Calculated properties

At the ωB97M-V//ωB97X-D3(BJ) level, gaseous Al(SiH3)Cl2 (name: dichloro(silyl)aluminium) shows a Si 3p weight in the hole orbital created by vertical ionization of 40 %, a Cl 3p weight in the hole orbital created by vertical ionization of 32 %, a H 1s weight in the hole orbital created by vertical ionization of 9 %, an Al 3s weight in the hole orbital created by vertical ionization of 7 %, an Al 3p weight in the hole orbital created by vertical ionization of 5 % and a share of the vertical-ionization hole orbital not accounted for by the isolated atoms' occupied shells of 5 %.
At the ωB97M-V//ωB97X-D3(BJ) level, gaseous SiH(NH2)2 (name: diamidohydridosilicon) shows a Si 3p weight in the hole orbital created by vertical ionization of 48 %, a N 2p weight in the hole orbital created by vertical ionization of 20 %, a Si 3s weight in the hole orbital created by vertical ionization of 16 %, a H 1s weight in the hole orbital created by vertical ionization of 10 %, a share of the vertical-ionization hole orbital not accounted for by the isolated atoms' occupied shells of 4 % and an rms radius of the orbital vacated by ionization without geometry relaxation of 1.7 Å.
At the ωB97M-V//ωB97X-D3(BJ) level, gaseous SiHMe (name: hydrido(methyl)silicon) shows a Si 3p weight in the hole orbital created by vertical ionization of 53 %, a Si 3s weight in the hole orbital created by vertical ionization of 24 %, a H 1s weight in the hole orbital created by vertical ionization of 11 %, a C 2p weight in the hole orbital created by vertical ionization of 8 % and an rms radius of the orbital vacated by ionization without geometry relaxation of 1.6 Å.
At the ωB97M-V//ωB97X-D3(BJ) level, gaseous SiH(NEt2)2 (name: bis(diethylamido)hydridosilicon) shows a Si 3p weight in the hole orbital created by vertical ionization of 47 %, a N 2p weight in the hole orbital created by vertical ionization of 22 %, a Si 3s weight in the hole orbital created by vertical ionization of 13 %, a H 1s weight in the hole orbital created by vertical ionization of 9 % and an rms radius of the orbital vacated by ionization without geometry relaxation of 1.9 Å.